matlockite-type BaFBr (P4/nmm, tetragonal)
functional: r²SCAN
density: 5.144 g/cm³
mean distance to the nearest neighbour: 2.917 Å
lattice constant a: 4.522 Å
mean distance from the Br site to its 9 nearest neighbours: 3.429 Å
experiment: density 4.96 g/cm³ (291 K), a = 4.508, c = 7.441 Å (PbFCl type, single crystal, X-ray diffraction)